DFT results

a (010)-oriented orthorhombic Cs2CaClI3 surface [#71] (d_slab = 9.1 Å) was studied in SG4, where its ionisation energy equals 5.2 eV. Within HSE06, a (100)-oriented orthorhombic Ag2SnSTe2 surface [#36] (d_slab = 19.9 Å) is found to have an ionisation energy of 5.4 eV. A thin film exposing the (11-20) face of LiSn3BiTe5 (≈9-Å-thick layer with the outermost Sn substituted by Pb, indices in the ordered crystal's lattice basis) was studied in HSE06, where its ionisation energy equals 4.5 eV. A nanosheet of monoclinic ordered SnS1.5Se0.5 [#8] (2-layer-thick film) was studied in PBEsol+D3 (remark: doubtful), where its ionisation energy equals 6.4 eV. Within HSE06, a (11-20)-oriented rhombohedral Rb4BeP2 surface [#166] (d_slab = 14.4 Å) is found to have an ionisation energy of 2.7 eV. Within r2SCAN+SOC, a (11-20)-oriented rhombohedral CdInSbS surface [#160] (d_slab = 4.4 Å) is found to have an ionisation energy of 5.5 eV. A thin film exposing the (110) face of BaPdS2 (ca. 11 Å thick, outermost barium exchanged for lead) was studied in r2SCAN, where its ionisation energy equals 4.7 eV. A sheet of SiBiTe3 [R-3] (1 layer) was studied in rVV10, where its ionisation energy equals 5.5 eV. Within LDA, a (010)-oriented monoclinic CuCdGaS3 surface [#8] (d_slab = 5.7 Å) is found to have an ionisation energy of 5.4 eV. Within r2SCAN, a (110)-oriented tetragonal Pb3SnS2Se2 surface [#123] (d_slab = 11.9 Å) is found to have an ionisation energy of 4.5 eV. Within PBEsol+D3, a (010)-oriented monoclinic ordered AgTe0.5S1.5 surface [#9] (d_slab = 17.0 Å) is found to have an ionisation energy of 5.1 eV. Within HSE06, a (001)-oriented monoclinic Sr2ZnO3 surface [#15] (d_slab = 5.9 Å) is found to have an ionisation energy of 5.2 eV. Within PBEsol, a (110)-oriented tetragonal Mg2NF surface [#141] (d_slab = 5.9 Å) is found to have an ionisation energy of 3.9 eV. a (10-10)-oriented trigonal LiRhS2 surface [#164] (d_slab = 6.2 Å) was studied in HSE06, where its ionisation energy equals 6.3 eV. Within r2SCAN, a (100)-oriented tetragonal Fr2AgAuCl6 surface [#139] (d_slab = 10.9 Å) is found to have an ionisation energy of 6.4 eV. a (010)-oriented monoclinic Al2NP surface [#8] (d_slab = 8.7 Å) was studied in LDA, where its ionisation energy equals 5.4 eV.